Computed values

| crystal | space group | system | functional | remark | result |
|---|---|---|---|---|---|
| Cu | Fm-3m, #225 | unsupported 1.14-nm-thick nanosheet with (110) faces, made, slab of 9 atomic layers, ordered H adlayer (5.5 atoms/nm²) on the top surface, 300 K, transport along [1-10] | r2SCAN meta-GGA | not checked against measurements | ballistic conductance per unit width at E − E_F = -0.2 eV 9.15 G₀/nm; ballistic conductance per unit width at E − E_F = -0.1 eV 11.1 G₀/nm; ballistic conductance per unit width at E − E_F = +0.1 eV 10.3 G₀/nm; ballistic conductance per unit width at E − E_F = +0.2 eV 10.1 G₀/nm |
| ZrC | Fm-3m | dissolved K, rich limits set by the pure elements or spontaneous vacancies, ignoring other compounds | RPBE on r2SCAN geometries | the same calculation in r2SCAN missed its lab check; this route is in doubt | activation energy for Zr-vacancy-mediated diffusion at equilibrium under Zr-rich conditions, referenced to the most stable site 6.86 eV; equilibrium activation energy Q for diffusion via Zr vacancies in the C-rich limit, measured from its lowest-energy site 5.98 eV |
| monoclinic ZrO2 | - | Zr-site Ni, charge +2, spin 1, about C1 symmetry, nucleus: Zr with 7 O at 2.03 to 2.38 Å, 2.38 Å from the atom with the most spin | PBEsol on HSE06 geometries | hardly checked against measurements for such a metal; a lower, rearranged state exists; the isotropic part is numerically unsure by about 3 MHz; the isotropic part lacks core polarization | ⁹¹Zr isotropic hyperfine coupling constant 6.21 MHz |
| F-terminated Ge(111) with one F per top-layer Ge atom | - | etch step Br2(g) → Br (on a further Ge) + Br (on the site's own Ge), with the surface's Ge-Ge and Ge-Ge (the named bond) parted (the first reaction of Br2 near the Ge-Ge back bond of (*Ge)2GeF2; once the site has reacted with 1 F2), periodic surface cell, 1.25 nm² in area | transition-state theory on rev-vdW-DF2//r2SCAN+rVV10 | r2SCAN+rVV10 missed its lab check on barriers; an adsorbed atom starts beneath the surface; another bond may react more easily | log10 of the rate of passing over the activation barrier in s⁻¹ per available site, gas reactant at 1 Torr, 25 °C -6.4; log10 of the rate of passing over the activation barrier in s⁻¹ per available site, gas reactant at 1 Torr, 250 °C -2.7; log10 of the rate of passing over the activation barrier in s⁻¹ per available site, gas reactant at 1 Torr, 600 °C -0.7; base-10 logarithm of the forward rate constant in s⁻¹ at 25 °C, with the adsorbed state as the initial state 0.8; base-10 logarithm of the forward rate constant in s⁻¹ at 250 °C, with the adsorbed state as the initial state 5.8 |
| polar orthorhombic (Pca21) Hf0.5Zr0.5O2 with Sc on 9.38% of the cation sites and P on 9.38% of the cation sites | - | stress-free, one quasi-random Hf13Zr13Sc3P3O64 cell, single domain, axis 1 the long one and 3 along the polarization as counted from fluorite | HSE06 hybrid DFT | not checked against measurements | elastic stiffness constant C11 258 GPa; elastic stiffness constant C22 323 GPa; elastic stiffness constant C33 328 GPa; elastic stiffness constant C23 142 GPa; elastic stiffness constant C13 85 GPa; elastic stiffness constant C12 114 GPa |
| indium zinc oxide (amorphous, 1 In per 1 Zn) | - | O atom (of a hydroxyl; neighbours Zn at 2.04 Å (which has 4 O), Zn at 2.12 Å (4 O), In at 2.36 Å (5 O); H at 0.974 Å; 0.97 Å from the defect) at interstitial H (charge -1; as a hydroxyl; nearest metals Zn at 2.3 Å, Zn at 2.5 Å, In at 2.8 Å, Zn at 3.3 Å and In at 3.3 Å) | LAK ΔSCF on r2SCAN geometries | a learned potential made the glass; it may ionize in a larger cell; metals trap two of the electrons, and in HSE06 such forms are almost never as stable as charge +1; without the cell's charged background, about 0.2 eV higher per unit of positive charge | ΔBE(O 1s) relative to the O mean in the defect-free film 1.60 eV |
| Ni(CH2CHCH2)Cp adsorbed on Si-terminated NiSi2(111) precovered with 15.6 Si per nm² | - | slab area 1.15 × 10⁻¹⁴ cm² per cell | rev-vdW-DF2 | - | d_min(C–Si), adsorbate C to surface Si 1.92 Å; longest Ni–C bond in the adsorbed species 2.13 Å; length of the longest C-C bond within the adsorbed species 1.51 Å |
| amorphous In-Ga-Zn oxide (In:Ga:Zn = 3:2:1) | - | O atom (neighbours In at 2.01 Å (which has 5 O), In at 2.11 Å (5 O), In at 2.19 Å (5 O); 2.63 Å from the defect) at an O vacancy (charge +2; the missing O was bonded to 3 In and 1 Ga; nearest metals In at 2.3 Å, In at 2.4 Å, Ga at 2.4 Å, In at 2.5 Å and Ga at 3.7 Å), 1 eV broadening, energy scale calibrated to ZnO's measured peak | LAK with a full core hole on r2SCAN geometries | not checked against measurements; a learned potential made the glass | X-ray absorption cross-section σ at O K-edge peak 1 of 4 0.31 Mb; maximum cross-section σ_max of O K-edge absorption peak 2 of 4 0.89 Mb; σ_abs at the 3rd of 4 O K-edge peaks 0.66 Mb; O K-edge absorption cross section at the 4th of 4 peaks 0.36 Mb |
| TiSi2 | Cmcm, #63 | Sb in solid solution, Δμ_i ≤ 0 and vacancy E_f ≥ 0 as the only bounds on the rich limits, no limits from other compounds | r2SCAN meta-GGA | this method missed its lab check | equilibrium activation energy Q for diffusion via Si vacancies in the Ti-rich limit, measured from its lowest-energy site 0.50 eV; activation energy for Si-vacancy-mediated diffusion at equilibrium under Si-rich conditions, referenced to the most stable site 1.21 eV |
| amorphous InGaZnO4 with 6.9 OH per nm² | - | band of the C-C stretch of CH3 bonded to C (one mode per cell) at the reacting site before the step O-H* + O-ZnEt* → (O)2Zn* + C2H6 (earlier: ZnEt2 binds at O-H and loses Et as C2H6), 1.2 nm² cell | DFT (PBEsol) | not checked against measurements; one small patch, and a learned potential made the glass; rough, from few k-points | per-cell infrared absorption intensity summed over x and y in the surface plane 5.7 km/mol |
| gaseous Mg(tBu)2⁻ | - | doublet, anion of: bis(tert-butyl)magnesium | ωB97X-D3(BJ) | - | zero-point energy correction 6.488 eV |
| Pt | - | migration of the In_Pt–Vac_Pt pair, path: the lowest for long-range travel | DFT (PBEsol) | this method missed its lab check | migration energy E_m at ΔV/V_0 = -1.5% (hydrostatic) 1.446 eV; migration energy E_m at ΔV/V_0 = +1.5% (hydrostatic) 1.313 eV; activation energy for migration in the most favorable orientation, (111) biaxial strain of -2% 1.358 eV; activation energy for migration in the most favorable orientation, (111) biaxial strain of +2% 1.271 eV; diffusion barrier for the most favourable orientation under uniaxial [100] loading, strain -1% 1.328 eV; diffusion barrier for the most favourable orientation under uniaxial [100] loading, strain +1% 1.284 eV |
| TiF4 + SnCl4 → TiClF3 + SnCl3F ligand-exchange transition state in the gas phase | - | singlet PES, step 1/2 | ωB97X-D3(BJ) | - | interatomic distance R(Ti-F) for the bond cleaved during the reaction 2.02 Å; titanium-fluorine bond order from Mayer analysis for the bond that the reaction breaks 0.37; interatomic distance R(Sn-Cl) for the bond cleaved during the reaction 2.55 Å; tin-chlorine bond order from Mayer analysis for the bond that the reaction breaks 0.54; distance between the Ti and Cl atoms that become bonded in the reaction 2.39 Å; Ti-Cl MBO (bond formed on reaction) 0.64 |
| 3-atom Sn cluster on a single sheet of h-BN | - | most stable structure located, not reacted with the substrate | r2SCAN+rVV10 | this method missed its lab check | energy gain per atom on clustering of isolated adatoms (positive if clustering is favourable) 1.49 eV; single-atom removal energy, referenced to an isolated adatom on the surface 2.62 eV; binding energy per atom relative to free atoms (positive = bound) 2.04 eV |
| amorphous oxide with a metal composition of In:Ga:Zn = 1:4:1 | - | Ga atom (bonded to 4 O; 3.64 Å from the defect) at interstitial H (charge +1; as a hydroxyl; nearest metals Ga at 2.4 Å, Zn at 2.5 Å, In at 2.6 Å, In at 2.8 Å and Zn at 3.4 Å) | HSE06 on r2SCAN geometries | such values missed their lab check; a learned potential made the glass | quadrupole interaction constant C_Q of the ⁷¹Ga nucleus 17.8 MHz |
| CuAl2 | I4/mcm, #140 | Re diffusion by exchange with a vacancy, on the Al sublattice, in a pair with one Al vacancy | optB86b-vdW on r2SCAN geometries | the same calculation in r2SCAN missed its lab check | activation energy of diffusion at a fixed vacancy concentration 0.97 eV |
| monoclinic Ga2O3 | - | complex of Ga-site Ca and an O vacancy defect, charge 0, spin 1/2, on the O site with 3 Ga at a mean 1.91 Å and the Ga site with 6 O at a mean 2.00 Å, about C1 symmetry, nucleus: O with 3 Ga at 1.83 to 1.95 Å, 1.83 Å from the atom with the most spin | HSE06 hybrid DFT | this charge is never the stable one | ¹⁷O principal hyperfine coupling constant (smallest in magnitude) -38.3 MHz; principal component of A(¹⁷O) with the second-largest magnitude -38.9 MHz; principal component of A(¹⁷O) with the largest absolute value -71.2 MHz; core-polarization contribution to the ¹⁷O isotropic hyperfine coupling constant 8.06 MHz |
| RuH2(PF3)4* dissociation to RuH(PF3)4* + H* on the (100) face of Al-terminated RuAl carrying 4.3 C2H5 per nm² | - | slab area 1.61 × 10⁻¹⁴ cm² per cell | harmonic transition-state theory on r2SCAN+rVV10//rev-vdW-DF2 | the same calculation in rev-vdW-DF2 missed its lab check on clean surfaces' barriers; an adsorbed state may be short-lived; only a state on top of the layer, and a chemisorbed one may have been missed; the program warned about an electronic state; may be too fast, as any rise to the separated fragments isn't counted | base-10 logarithm of the forward reaction rate constant in s⁻¹ at 200 °C 0.5; base-10 logarithm of the forward reaction rate constant in s⁻¹ at 300 °C 2.6; base-10 logarithm of the forward reaction rate constant in s⁻¹ at 400 °C 4.1 |
| In0.5Ga0.5P(001)-(2×2) surface covered by H | - | band of the P-Zn stretch of Zn bonded to C and P (mixed with the motion of the slab's own bonds; one mode per cell) at the reacting site after the step Zn(CH3)2(g) + H* → ZnCH3* + CH4(g) (at a surface P atom; with one H on each dimer), computational cell 1.3 nm² in area | rev-vdW-DF2 | the product may have lower forms | harm. freq. 367 1/cm |
| (111) face of silicon with F at a coverage of 2.6 nm⁻² substituting for Cl in an original termination of one Cl per outermost atom | - | recoil ejection of F from the surface, fluorine at a depth of 0.45 Å from the slab's highest atom, attached through 1 F–Si bond, recoiling perpendicularly outward, 0 K, 1.15 nm² cell | r2SCAN+rVV10 on r2SCAN geometries | the same calculation in r2SCAN missed its lab check on differences between elements' cohesive energies | energy required to fully detach neutral F without re-optimisation of any atomic positions 5.79 eV |
| alpha-PdCl2(110) | - | reaction Pd* + 2 Cl* + C2H6(g) → Pd vacancy + PdCl(C2H5)(g) + HCl(g) at a top Pd atom (originally bonded to 4 Cl), periodic surface cell, 1.55 nm² in area | HSE06-D3(BJ)//r2SCAN+rVV10 | r2SCAN+rVV10 missed its lab check on which materials etch | overall reaction energy, normalised to the number of atoms removed 5.48 eV |
| AlAs | - | complex of As-site O and H in an interstitial position, charge +2, Cs symmetry, atom: the defect's H, with 1 O as neighbours | r2SCAN meta-GGA | - | maximum eigenvalue of the atom's 3×3 on-site Hessian block (all other atoms frozen) 42.6 eV/Å²; on-site force constant along the intermediate principal axis (all other atoms fixed) 4.11 eV/Å²; on-site force constant along the softest direction (all other atoms fixed) 0.97 eV/Å²; harmonic ZPE(H) − ZPE(D) 87 meV |
| hydroxylated (101) face of α-cristobalite SiO2 with 4.9 OH nm⁻² present as single silanols | - | band of the skeletal bend at C bonded to three C and Ru (mixed with the skeletal bend at Ru bonded to five C and two O; the 4th highest in wavenumber of 4 such; one mode per cell) at the reacting site after the step O-H* + Ru(EtCp)(dmpd) → O-Ru(dmpd)* + EtCpH (dmpd = 2,4-dimethylpentadienyl), computational cell 1.6 nm² in area | DFT (PBEsol) | not checked against measurements; the product may have lower forms | absolute IR intensity A per cell (E-field perpendicular to the surface) 0.0 km/mol |
| ZrB2 | P6/mmm, #191 | interstitial F (F_i) diffusion, (001) in-plane diffusion, highest-lying saddle configuration, fluorine neighboured by 2 B | r2SCAN meta-GGA | - | vibrational quantum of F for the lower of two modes orthogonal to the reaction coordinate (rigid host) 61 meV; ħω of F (stiffer of two modes perpendicular to the path, fixed host) 72 meV |